Calculated properties

defect chalcopyrite Ga2HgS4 / DFT (r2SCAN) / binding energy of a hydrogen-like donor 26.3 meV / orbital radius of a hydrogen-like donor 24.4 Å / static permittivity that screens a point charge 11.2
Ga11Si36BC36N12 (space group Cm) / DFT (r2SCAN) / net moment 0.00 μB per atom